Computed values

DFT (r2SCAN) run on ordered ScMg1.5Zn3.5 (space group P-3m1) finished: total magnetic moment per atom = 0.0 μB/atom